Relaxed structures from a DFT study of these cases:
- an O vacancy with added 2 H near the interface of La-doped HfO2/SiO2 on Si(001)
- an O vacancy near the interface of La-doped HfO2/SiO2 on Si(001)

They can include metastable forms and reference structures, such as a clean host or a free molecule. Learned potentials proposed many of the starting structures, and made any amorphous part.

A periodic cell (H6Hf29La4O127Si122, charge +3, net moment 1 μB), relaxed in HSE06:
288
Lattice="10.8885 0 0 0 10.8885 0 -0.2157 0.2866 38.3443" pbc="T T T"
Si 7.357 1.459 0.199
Si 6.438 6.539 0.35
Si 3.57 9.423 0.38
Si 9.257 3.905 0.515
Si 1.68 6.976 0.53
Si 9.98 9.995 0.541
Si 4.33 4.29 0.56
Si 0.723 0.9 0.674
Si 5.559 2.576 1.546
Si 5.346 8.264 1.555
Si 8.026 5.457 1.733
Si 0.009 8.162 1.694
Si 8.272 0.037 1.821
Si 10.779 2.729 1.853
Si 2.809 5.469 1.895
Si 2.523 10.872 1.853
Si 4.067 1.368 2.98
Si 9.462 6.824 3.012
Si 6.755 9.542 2.981
Si 6.754 4.007 3.075
Si 1.341 4.093 3.106
Si 4.115 6.929 3.141
Si 1.269 9.475 3.218
Si 9.466 1.428 3.272
Si 2.725 2.72 4.407
Si 5.431 5.452 4.416
Si 10.831 5.473 4.402
Si 8.11 8.184 4.374
Si 5.397 10.894 4.37
Si 8.081 2.766 4.548
Si 2.693 8.174 4.523
Si 10.836 10.895 4.529
Si 1.365 1.372 5.809
Si 6.713 1.354 5.809
Si 4.04 4.113 5.768
Si 9.499 4.133 5.81
Si 1.302 6.797 5.807
Si 6.802 6.806 5.774
Si 9.443 9.524 5.797
Si 4.068 9.566 5.801
Si 5.375 2.75 7.142
Si -0.025 2.75 7.133
Si 2.674 5.441 7.141
Si 5.424 8.175 7.122
Si 10.835 8.186 7.139
Si 8.102 10.888 7.141
Si 8.152 5.481 7.167
Si 2.715 10.907 7.17
Si 4.039 1.399 8.524
Si 9.478 1.376 8.468
Si 1.327 4.093 8.507
Si 6.766 4.101 8.485
Si 4.048 6.818 8.473
Si 9.503 6.841 8.518
Si 1.328 9.536 8.495
Si 6.763 9.537 8.504
Si 8.097 2.711 9.835
Si -0.012 5.48 9.845
Si 5.409 5.467 9.837
Si 2.69 8.161 9.846
Si -0.017 10.94 9.822
Si 5.427 10.933 9.844
Si 2.663 2.735 9.874
Si 8.127 8.189 9.854
Si 9.496 4.082 11.115
Si 9.498 9.589 11.144
Si 4.048 4.094 11.185
Si 1.358 6.794 11.244
Si 6.769 6.822 11.205
Si 4.059 9.567 11.15
Si 1.311 1.389 11.251
Si 6.734 1.395 11.27
Si 8.138 5.381 12.474
Si -0.026 8.245 12.475
Si 5.407 8.234 12.515
Si 2.737 10.905 12.544
Si 8.173 10.923 12.548
Si 5.311 2.757 12.632
Si 10.805 2.794 12.556
Si 2.725 5.384 12.605
Si 9.522 6.792 13.716
Si 9.474 1.434 13.935
Si 6.756 4.112 13.913
Si 4.089 6.839 13.865
Si 1.342 9.58 13.861
Si 6.792 9.581 13.883
Si 1.336 4.013 14.007
Si 3.935 1.393 14.067
Si 7.966 7.904 15.021
Si 0.351 0.424 15.068
Si 0.269 5.794 15.062
Si 2.501 7.985 15.131
Si 5.658 0.271 15.213
Si 5.694 5.769 15.184
Si 7.843 2.523 15.258
Si 2 2.139 15.374
O 1.368 6.894 15.603
O 6.745 1.389 15.735
O 6.847 6.877 15.657
O 8.911 8.437 16.288
H 5.082 5.223 16.424
H -0.038 10.878 16.433
O 10.476 5.306 16.485
O 3.175 8.539 16.547
O 5.075 10.443 16.583
O 8.4 3.208 16.66
O 1.978 2.317 17.081
Si 3.826 9.781 17.309
O 2.705 10.829 17.742
Si 9 8.272 17.85
Si 10.571 5.556 18.035
Si 8.223 3.866 18.095
O 7.255 5.179 18.081
Si 1.925 1.234 18.287
O 9.985 7.059 18.447
O 7.559 7.879 18.475
O 9.544 9.609 18.543
O 9.631 4.429 18.734
O 1.159 5.518 18.685
O 0.437 0.722 18.758
O 4.396 9.246 18.779
Si 6.912 6.472 18.974
O 5.301 6.683 18.975
O 7.64 2.766 19.123
Si 10.323 10.622 19.524
Si 4.367 7.828 19.59
O 2.591 1.737 19.696
O 5.595 1.105 19.807
O 2.87 7.263 19.77
Si 2.066 5.875 19.948
Si 6.526 2.338 20.189
O 3.165 4.72 20.201
O 9.277 0.564 20.408
O 5.687 3.742 20.426
O 7.506 6.319 20.478
O 0.193 9.562 20.574
Hf 4.632 10.58 20.829
O 5.052 8.445 20.945
O 2.735 9.922 20.949
La 9.626 7.378 21.074
Si 4.389 4.365 21.192
O 1.026 6.034 21.246
Hf 2.308 2.023 21.624
O 7.281 2.121 21.649
O 8.319 9.121 21.669
Si 1.346 9.886 21.72
O 1.129 3.546 21.817
O 5.005 5.685 21.901
Hf 8.248 0.246 22.03
O 6.205 10.46 22.096
La 7.424 4.713 22.212
O 1.03 0.526 22.275
O 3.919 0.834 22.346
O 3.862 3.3 22.276
Hf 6.505 8.438 22.413
Si 1.163 4.969 22.552
O 1.184 8.849 22.929
O 7.543 6.852 23.117
H 6.412 2.144 23.277
O 2.471 5.529 23.337
O 9.479 0.635 23.49
O 10.753 4.876 23.534
H 10.274 6.406 23.594
O 10.026 7.372 23.572
Hf 4.349 6.145 23.813
O 4.999 8.022 23.841
O 2.101 2.067 24.018
Hf 4.01 1.585 24.201
O 6.014 2.165 24.167
O 5.928 4.914 24.246
O 7.302 9.255 24.201
Hf 0.326 1.103 24.351
Hf 0.524 8.438 24.816
Hf 8.312 7.525 24.871
O 4.175 10.713 25.102
O 1.067 10.399 25.238
O 0.584 6.434 25.483
O 10.404 2.499 25.6
Hf 10.625 4.579 25.588
O 8.807 5.647 25.605
Hf 5.826 9.475 25.566
Hf 6.066 3.678 25.768
O 3.98 6.06 25.789
O 9.647 8.765 25.843
O 4.345 2.669 26.12
O 2.049 8.242 26.142
O 6.749 7.65 26.186
O 7.772 3.036 26.398
Hf 2.167 6.238 26.741
Hf 2.791 10.066 26.671
O 1.432 4.355 26.761
O 4.459 8.686 26.848
O 7.015 10.388 26.957
O 1.922 0.992 27.203
O 6.288 5.127 27.206
Hf 5.195 6.883 27.37
Hf 9.257 2.236 27.518
O 9.847 0.319 27.575
O 9.881 4.345 27.613
Hf 8.243 5.556 27.644
Hf 8.894 9.348 27.849
O 4.386 11.079 27.751
Hf 3.465 2.044 27.923
O 8.771 7.35 28.046
O 3.62 5.992 28.289
O 0.948 6.378 28.389
O 1.926 9.629 28.538
Hf 6.23 0.343 28.703
O 0.001 2.379 28.786
O 7.727 1.901 28.939
Hf 0.864 4.29 28.923
Hf 0.586 0.41 28.994
O 2.619 3.396 29.102
O 5.194 2.147 29.194
O 10.417 9.374 29.229
O 5.71 7.223 29.28
O 7.614 9.787 29.395
O 7.998 4.85 29.536
O 2.551 0.924 29.717
Hf 1.037 7.932 29.686
O 3.079 7.924 30.038
O 5.232 10.126 30.134
Hf 6.769 3.332 30.259
Hf 4.066 6.138 30.265
Hf 3.223 9.967 30.28
O 5.154 4.446 30.545
O 2.104 5.402 30.627
O -0.14 4.585 30.744
Hf 6.492 8.545 30.714
O 10.599 7.2 30.907
O 8.099 7.495 30.891
O 0 0.617 30.992
Hf 9.089 5.803 31.139
La 3.649 2.364 31.281
O 1.395 9.259 31.317
O 6.149 2.001 31.719
O 1.215 2.873 31.833
O 5.103 7.366 31.775
Si 1.336 4.588 31.865
La 9.738 9.071 31.932
O 7.917 4.149 31.95
O 3.34 10.805 32.071
Si 0.093 1.712 32.178
O 9.463 2.19 32.379
O 7.251 9.509 32.495
O 2.987 4.36 32.585
O 9.279 6.487 33.063
Si 8.553 3.26 33.175
O 0.696 5.29 33.153
Hf 2.233 9.604 33.267
Si 6.055 1.932 33.356
Si 4.635 7.382 33.364
O 3.092 7.839 33.368
O 0.579 1.124 33.621
O 4.829 3.005 33.628
O 5.791 0.411 33.809
O 4.842 5.825 33.81
Si 3.997 4.433 33.865
O 0.194 9.602 33.917
Si 6.491 9.811 33.93
O 7.401 2.512 34.006
Si 10.213 5.559 33.992
O 5.492 8.532 34.108
O 9.453 4.13 34.156
O 3.062 10.518 34.759
Si 0 10.996 34.808
O 9.393 0.516 35.234
O 7.415 9.844 35.248
O 3.266 4.388 35.253
O 10.567 6.136 35.419
O 2.732 1.959 35.996
Si 2.595 0.349 36.118
O 0.969 10.942 36.085
Si 8.252 10.793 36.289
Si 2.518 3.508 36.388
O 0.982 4.014 36.377
Si 0.138 5.352 36.773
O 7.248 0.937 37.05
O 3.445 10.627 37.34
O 9.108 9.954 37.368
H 6.856 7.343 37.453
O 9.714 4.925 37.565
O 1.011 6.426 37.553
H 0.9 1.715 37.699
O 3.214 3.827 37.771
O 8.047 3.059 38.218
O 5.112 5.688 38.215
O 2.437 8.432 38.27

A periodic cell (H6Hf29La4O127Si122, charge +2), relaxed in HSE06:
288
Lattice="10.8885 0 0 0 10.8885 0 -0.2157 0.2866 38.3443" pbc="T T T"
Si 7.371 1.46 0.18
Si 6.428 6.542 0.341
Si 3.572 9.433 0.335
Si 9.265 3.915 0.507
Si 1.676 6.978 0.519
Si 9.979 10 0.533
Si 4.322 4.289 0.569
Si 0.716 0.911 0.653
Si 5.567 2.581 1.541
Si 5.34 8.277 1.538
Si 8.027 5.468 1.721
Si 0.011 8.172 1.688
Si 8.273 0.046 1.816
Si 10.779 2.736 1.849
Si 2.529 10.887 1.816
Si 2.805 5.481 1.898
Si 4.063 1.38 2.967
Si 9.457 6.84 3.006
Si 6.748 9.556 2.971
Si 6.755 4.021 3.068
Si 1.334 4.106 3.106
Si 4.111 6.948 3.133
Si 1.277 9.496 3.198
Si 9.462 1.441 3.268
Si 2.722 2.733 4.402
Si 5.428 5.469 4.407
Si 10.823 5.489 4.4
Si 8.104 8.201 4.369
Si 5.39 10.909 4.364
Si 8.078 2.782 4.545
Si 2.69 8.195 4.515
Si 10.838 10.91 4.518
Si 1.359 1.389 5.806
Si 6.706 1.374 5.804
Si 4.035 4.132 5.762
Si 9.49 4.152 5.812
Si 1.296 6.82 5.802
Si 6.793 6.824 5.77
Si 9.441 9.544 5.789
Si 4.061 9.584 5.8
Si -0.033 2.77 7.131
Si 5.369 2.771 7.141
Si 2.668 5.462 7.136
Si 5.416 8.193 7.122
Si 10.828 8.207 7.138
Si 8.099 10.91 7.137
Si 8.14 5.501 7.169
Si 2.706 10.926 7.171
Si 4.029 1.423 8.523
Si 9.47 1.4 8.471
Si 1.316 4.119 8.504
Si 6.753 4.124 8.492
Si 4.037 6.838 8.476
Si 9.491 6.866 8.517
Si 1.315 9.561 8.501
Si 6.757 9.559 8.499
Si -0.028 0.078 9.833
Si 8.09 2.736 9.843
Si -0.026 5.504 9.844
Si 5.394 5.49 9.848
Si 5.421 10.955 9.84
Si 2.649 2.759 9.87
Si 2.677 8.183 9.851
Si 8.119 8.216 9.856
Si 9.486 4.112 11.127
Si 4.051 9.591 11.148
Si 4.022 4.117 11.192
Si 1.334 6.821 11.247
Si 6.76 6.852 11.208
Si 9.482 9.62 11.156
Si 1.302 1.422 11.26
Si 6.724 1.415 11.271
Si 8.127 5.417 12.485
Si -0.043 8.277 12.489
Si 5.399 8.265 12.519
Si 2.735 10.934 12.542
Si 5.292 2.771 12.626
Si 10.796 2.828 12.575
Si 2.688 5.407 12.61
Si 8.158 10.952 12.568
Si 9.499 6.835 13.741
Si 4.062 6.865 13.842
Si 6.727 4.134 13.896
Si 1.337 9.621 13.862
Si 6.773 9.612 13.907
Si 9.46 1.471 13.952
Si 1.31 4.051 14.047
Si 3.932 1.408 14.078
Si 0.349 0.465 15.076
Si 0.246 5.852 15.096
Si 7.918 7.921 15.052
Si 2.507 8.027 15.127
Si 5.641 5.775 15.167
Si 5.647 0.294 15.261
Si 7.817 2.573 15.263
Si 2.02 2.172 15.392
O 1.371 6.942 15.589
O 6.775 6.895 15.623
O 6.735 1.427 15.755
H 5.022 5.22 16.399
O 8.792 8.418 16.361
H -0.055 10.871 16.415
O 10.44 5.456 16.53
O 3.202 8.55 16.536
O 8.362 3.339 16.619
O 5.078 10.46 16.635
O 2.096 2.348 17.085
Si 3.83 9.769 17.356
O 2.688 10.815 17.741
Si 8.895 8.366 17.936
Si 8.149 4.019 18.048
O 7.231 5.363 18.023
Si 10.491 5.7 18.089
Si 1.963 1.258 18.287
O 9.427 9.79 18.441
O 9.917 7.189 18.529
O 0.414 0.853 18.62
O 7.485 7.984 18.636
O 9.566 4.52 18.715
O 1.085 5.675 18.738
O 4.356 9.214 18.826
O 7.424 2.946 18.997
Si 6.91 6.524 19.103
O 5.285 6.702 19.178
Si 10.287 10.765 19.392
O 2.615 1.665 19.734
O 5.603 1.178 19.812
Si 4.351 7.872 19.758
Si 2.02 5.877 20.012
O 2.853 7.272 20.018
O 3.124 4.713 20.087
Si 6.482 2.452 20.181
O 9.328 0.72 20.346
O 0.231 9.671 20.325
O 7.557 6.204 20.543
O 5.54 3.745 20.642
Hf 4.641 10.712 20.902
O 2.781 9.91 20.99
O 5.091 8.55 21.06
O 0.621 3.236 21.273
Si 4.192 4.42 21.257
O 1.01 5.833 21.347
H 9.628 4.972 21.411
La 9.798 7.617 21.372
O 7.41 2.31 21.521
Hf 2.161 2.053 21.644
O 8.401 9.331 21.619
Si 1.304 9.921 21.558
Si 0.082 4.555 21.949
Hf 8.3 0.488 21.992
O 4.776 5.72 22.032
O 6.269 10.652 22.125
O 1.003 0.48 22.248
O 3.903 0.999 22.313
O 3.433 3.525 22.345
La 7.157 4.714 22.391
Hf 6.663 8.654 22.447
O 0.878 8.759 22.569
H 2.274 7.422 22.742
O 7.635 6.972 22.994
O 9.521 0.776 23.462
O 10.711 4.363 23.506
O 2.497 7.129 23.634
O 10.042 7.357 23.616
Hf 4.44 6.494 23.912
O 5.203 8.263 23.923
O 2.021 2.069 23.96
O 5.776 2.648 24.043
Hf 4.045 1.728 24.222
O 7.473 9.34 24.234
Hf 0.371 1.009 24.413
O 6.058 5.26 24.366
Hf 0.705 8.174 24.643
Hf 8.459 7.517 24.848
O 1.241 10.199 25.029
O 4.309 10.857 25.148
O 0.696 6.216 25.393
Hf 10.623 4.469 25.532
O 8.855 5.619 25.604
Hf 5.947 9.588 25.568
O 10.382 2.36 25.674
Hf 5.995 3.739 25.734
O 3.987 6.035 25.777
O 9.803 8.638 25.893
O 4.274 2.728 26.203
O 6.939 7.814 26.332
O 1.988 8.123 26.305
O 7.657 2.99 26.401
Hf 2.78 9.987 26.607
O 4.504 8.708 26.706
O 1.414 4.229 26.78
Hf 2.181 6.122 26.783
O 7.02 10.57 26.959
O 1.905 0.936 27.082
O 6.326 5.214 27.203
Hf 5.26 6.944 27.356
Hf 9.185 2.152 27.458
O 9.822 0.231 27.555
O 9.843 4.235 27.567
Hf 8.278 5.539 27.635
Hf 8.923 9.234 27.799
Hf 3.393 2.003 27.938
O 4.268 10.969 27.951
O 8.932 7.252 28.164
O 3.704 5.994 28.265
O 0.984 6.258 28.437
O 1.883 9.625 28.481
Hf 6.246 0.361 28.732
O -0.084 2.287 28.776
Hf 0.768 4.159 28.858
Hf 0.532 0.337 28.987
O 7.705 1.888 28.981
O 2.575 3.406 29.116
O 5.153 2.145 29.192
O 5.759 7.282 29.25
O 10.406 9.322 29.237
O 7.621 9.741 29.337
O 8.029 4.828 29.536
O 2.437 0.954 29.688
Hf 1.086 7.896 29.655
O 3.15 7.979 29.929
Hf 3.29 10.017 30.101
Hf 4.095 6.159 30.238
O 5.305 10.162 30.209
Hf 6.769 3.346 30.262
O 5.156 4.46 30.553
O -0.064 4.632 30.712
Hf 6.524 8.557 30.704
O 2.228 5.538 30.807
O 10.655 7.221 30.929
O 8.138 7.513 30.897
O -0.056 0.575 31.007
Hf 9.128 5.83 31.108
O 1.448 9.281 31.218
La 3.639 2.344 31.275
O 6.156 2.003 31.715
O 1.198 2.866 31.751
O 5.132 7.363 31.75
La 9.773 9.135 31.827
Si 1.371 4.595 31.87
O 7.913 4.179 31.951
O 3.369 10.831 31.953
Si 0.079 1.725 32.141
O 9.459 2.233 32.332
O 7.297 9.516 32.498
O 2.942 4.215 32.678
O 9.28 6.449 33.046
Hf 2.274 9.631 33.141
Si 8.549 3.276 33.161
O 0.691 5.236 33.171
Si 6.072 1.914 33.347
Si 4.646 7.376 33.327
O 3.115 7.867 33.33
O 0.563 1.187 33.607
O 4.864 2.987 33.66
O 5.808 0.393 33.804
O 4.815 5.812 33.766
O 0.244 9.64 33.834
Si 4.011 4.398 33.882
Si 6.515 9.795 33.916
O 7.425 2.484 33.993
Si 10.207 5.535 33.982
O 5.52 8.509 34.089
O 9.435 4.116 34.184
O 3.058 10.568 34.67
Si 0.025 11.004 34.753
O 9.412 0.481 35.213
O 3.357 4.395 35.317
O 7.409 9.831 35.261
O 10.561 6.133 35.408
O 2.747 1.961 36.008
O 0.981 10.945 36.046
Si 2.605 0.347 36.053
Si 8.269 10.783 36.268
Si 2.543 3.51 36.394
O 1.01 4.027 36.357
Si 0.149 5.353 36.749
O 7.278 0.942 37.04
O 3.448 10.598 37.277
H 6.841 7.341 37.44
O 9.109 9.951 37.371
O 1.011 6.429 37.546
O 9.736 4.918 37.562
H 0.862 1.722 37.669
O 3.182 3.808 37.816
O 8.048 3.073 38.221
O 5.099 5.689 38.22
O 2.435 8.433 38.268

A periodic cell (H6Hf29La4O127Si122, charge +2), relaxed in HSE06:
288
Lattice="10.8885 0 0 0 10.8885 0 -0.2157 0.2866 38.3443" pbc="T T T"
Si 7.376 1.458 0.168
Si 6.445 6.555 0.346
Si 3.58 9.433 0.336
Si 9.263 3.918 0.504
Si 4.334 4.303 0.548
Si 1.678 6.982 0.506
Si 9.984 9.998 0.532
Si 0.717 0.912 0.652
Si 5.564 2.582 1.524
Si 5.343 8.279 1.543
Si 8.029 5.468 1.726
Si 0.015 8.17 1.684
Si 8.273 0.045 1.809
Si 10.777 2.736 1.845
Si 2.53 10.884 1.814
Si 2.806 5.479 1.881
Si 4.064 1.381 2.959
Si 9.461 6.839 3.006
Si 6.749 9.558 2.971
Si 6.749 4.017 3.061
Si 1.336 4.106 3.097
Si 4.108 6.943 3.128
Si 1.276 9.494 3.196
Si 9.46 1.44 3.263
Si 2.72 2.731 4.395
Si 5.423 5.464 4.403
Si 10.825 5.486 4.397
Si 8.104 8.198 4.367
Si 5.389 10.909 4.361
Si 8.072 2.778 4.539
Si 2.688 8.19 4.512
Si 10.834 10.907 4.513
Si 1.355 1.386 5.8
Si 6.702 1.37 5.803
Si 4.031 4.127 5.76
Si 9.486 4.148 5.806
Si 1.293 6.816 5.801
Si 6.789 6.819 5.765
Si 9.438 9.54 5.787
Si 4.058 9.581 5.795
Si -0.038 2.764 7.127
Si 5.364 2.765 7.139
Si 2.663 5.455 7.134
Si 5.412 8.187 7.117
Si 10.823 8.201 7.136
Si 8.093 10.904 7.135
Si 8.136 5.495 7.164
Si 2.701 10.92 7.166
Si 4.023 1.415 8.52
Si 9.464 1.394 8.468
Si 1.309 4.111 8.501
Si 6.748 4.117 8.49
Si 4.032 6.832 8.473
Si 9.485 6.859 8.514
Si 1.31 9.555 8.498
Si 6.751 9.552 8.496
Si 8.083 2.727 9.841
Si -0.034 5.495 9.841
Si 5.386 5.481 9.845
Si 2.67 8.174 9.848
Si 5.413 10.945 9.838
Si -0.036 10.958 9.83
Si 2.64 2.75 9.868
Si 8.111 8.207 9.854
Si 9.479 4.102 11.125
Si 4.043 9.582 11.147
Si 4.014 4.107 11.189
Si 1.326 6.811 11.244
Si 6.751 6.843 11.206
Si 9.473 9.611 11.154
Si 1.293 1.413 11.258
Si 6.715 1.405 11.27
Si 8.116 5.404 12.481
Si -0.053 8.266 12.485
Si 5.388 8.254 12.518
Si 2.724 10.923 12.541
Si 5.282 2.759 12.624
Si 10.786 2.816 12.574
Si 2.678 5.394 12.608
Si 8.146 10.941 12.568
Si 9.488 6.823 13.735
Si 4.051 6.853 13.841
Si 6.716 4.121 13.894
Si 1.325 9.608 13.86
Si 6.761 9.599 13.907
Si 9.448 1.46 13.953
Si 1.3 4.038 14.047
Si 3.92 1.397 14.078
Si 7.907 7.905 15.049
Si 0.337 0.451 15.075
Si 0.231 5.838 15.092
Si 2.492 8.012 15.124
Si 5.63 5.761 15.165
Si 5.632 0.28 15.261
Si 7.803 2.559 15.265
Si 2.006 2.158 15.395
O 1.356 6.927 15.587
O 6.767 6.878 15.622
O 6.72 1.412 15.754
H 5.012 5.205 16.398
O 8.785 8.397 16.357
H -0.066 10.858 16.415
O 10.42 5.439 16.524
O 3.187 8.534 16.532
O 8.339 3.322 16.626
O 5.059 10.449 16.634
O 2.074 2.329 17.089
Si 3.812 9.753 17.355
O 2.666 10.796 17.74
Si 8.88 8.343 17.932
O 7.213 5.337 18.046
Si 8.132 3.995 18.059
Si 10.475 5.679 18.083
Si 1.944 1.238 18.291
O 9.412 9.768 18.436
O 9.9 7.166 18.529
O 0.395 0.833 18.632
O 7.467 7.963 18.626
O 9.554 4.499 18.715
O 1.072 5.649 18.725
O 4.336 9.194 18.821
O 7.418 2.918 19.012
Si 6.889 6.511 19.11
O 5.264 6.682 19.17
Si 10.264 10.74 19.396
O 2.601 1.643 19.736
O 5.593 1.145 19.824
Si 4.327 7.85 19.751
Si 2.003 5.849 20.002
O 2.83 7.248 20.01
O 3.11 4.688 20.081
Si 6.468 2.423 20.191
O 0.207 9.641 20.325
O 9.295 0.682 20.351
O 5.526 3.718 20.645
O 7.526 6.217 20.562
Hf 4.623 10.681 20.912
O 2.76 9.887 20.978
O 5.066 8.523 21.054
O 0.601 3.201 21.259
Si 4.175 4.396 21.255
O 0.988 5.8 21.334
H 9.605 4.941 21.397
La 9.79 7.592 21.367
O 7.385 2.275 21.537
Hf 2.146 2.026 21.647
O 8.366 9.28 21.606
Si 1.287 9.89 21.552
Si 0.059 4.519 21.932
Hf 8.26 0.439 21.994
O 4.758 5.698 22.027
O 6.238 10.601 22.144
O 0.983 0.446 22.245
O 3.879 0.968 22.323
O 3.417 3.501 22.343
La 7.136 4.686 22.403
Hf 6.638 8.591 22.443
O 0.874 8.721 22.56
H 2.25 7.366 22.729
O 7.589 6.912 23.04
O 9.487 0.717 23.455
O 10.688 4.327 23.489
O 2.461 7.067 23.623
O 10.004 7.36 23.617
Hf 4.406 6.452 23.918
O 5.163 8.221 23.909
O 1.984 2.04 23.959
O 5.769 2.534 24.104
Hf 4 1.673 24.245
O 7.453 9.296 24.223
Hf 0.339 0.957 24.393
O 5.985 5.166 24.367
Hf 0.695 8.127 24.634
Hf 8.433 7.493 24.874
O 1.187 10.155 25.034
O 4.195 10.8 25.154
O 0.677 6.169 25.391
Hf 10.611 4.42 25.514
Hf 5.906 9.588 25.544
O 8.838 5.568 25.575
O 10.34 2.292 25.664
Hf 5.951 3.671 25.755
O 3.962 6.046 25.798
O 9.811 8.556 25.934
O 4.215 2.684 26.223
O 1.971 8.085 26.295
O 6.923 7.857 26.358
O 7.658 3.079 26.504
Hf 2.736 9.946 26.632
O 4.488 8.717 26.735
O 1.41 4.181 26.769
Hf 2.154 6.094 26.801
O 6.77 10.842 26.797
O 1.848 0.884 27.117
O 6.255 5.202 27.179
Hf 5.242 6.95 27.364
Hf 9.179 2.055 27.457
O 9.85 4.147 27.538
Hf 8.225 5.367 27.592
O 9.789 11.013 27.609
Hf 9.056 9.028 27.882
Hf 3.323 1.979 27.964
O 4.163 10.926 28.044
O 8.934 7.058 28.163
O 3.671 6.03 28.297
O 0.956 6.219 28.442
O 1.869 9.544 28.526
Hf 6.221 0.356 28.668
O -0.121 2.214 28.779
Hf 0.709 4.106 28.818
Hf 0.509 0.257 29.035
O 7.69 1.829 28.993
O 2.535 3.414 29.147
O 7.544 9.631 29.118
O 5.119 2.128 29.174
O 5.767 7.224 29.267
O 10.432 9.198 29.323
O 8.02 4.746 29.527
O 2.378 0.947 29.714
Hf 1.196 7.763 29.798
O 3.252 8.006 30.013
Hf 3.334 10.029 30.058
O 5.347 10.16 30.21
Hf 6.755 3.291 30.26
Hf 4.137 6.144 30.265
O 5.151 4.425 30.549
O -0.05 4.615 30.682
Hf 6.54 8.544 30.666
O 2.176 5.726 30.835
O 8.175 7.519 30.852
O -0.057 0.55 31.044
O 10.669 7.153 31
Hf 9.111 5.808 31.078
La 3.619 2.316 31.283
O 1.441 9.232 31.277
O 6.14 1.979 31.72
O 1.202 2.881 31.77
Si 1.366 4.637 31.835
O 5.212 7.326 31.765
O 7.91 4.161 31.945
La 9.824 9.052 31.922
O 3.391 10.822 31.932
Si 0.09 1.724 32.157
O 9.467 2.225 32.352
O 7.319 9.508 32.471
O 2.978 4.281 32.575
O 9.256 6.43 33.033
Hf 2.325 9.621 33.145
Si 8.541 3.266 33.164
O 0.679 5.221 33.161
Si 6.057 1.901 33.349
Si 4.704 7.361 33.333
O 3.178 7.862 33.333
O 0.591 1.19 33.62
O 4.831 2.969 33.645
O 5.817 0.375 33.804
Si 4.002 4.403 33.838
O 4.849 5.792 33.777
O 0.299 9.633 33.875
Si 6.549 9.788 33.898
O 7.404 2.486 33.992
Si 10.193 5.523 33.971
O 5.576 8.49 34.099
O 9.419 4.11 34.191
O 3.089 10.583 34.674
Si 0.067 11.008 34.771
O 9.452 0.491 35.224
O 3.27 4.396 35.232
O 7.46 9.836 35.232
O 10.556 6.128 35.394
O 2.766 1.97 36.016
Si 2.637 0.355 36.061
O 1.016 10.951 36.067
Si 8.297 10.786 36.26
Si 2.53 3.521 36.369
O 0.99 4.02 36.376
Si 0.139 5.359 36.744
O 7.296 0.94 37.028
O 3.481 10.604 37.283
O 9.122 9.946 37.367
O 1.005 6.441 37.529
H 6.864 7.362 37.451
O 9.725 4.938 37.562
H 0.864 1.729 37.672
O 3.216 3.858 37.758
O 8.05 3.074 38.213
O 5.119 5.705 38.216
O 2.44 8.438 38.259
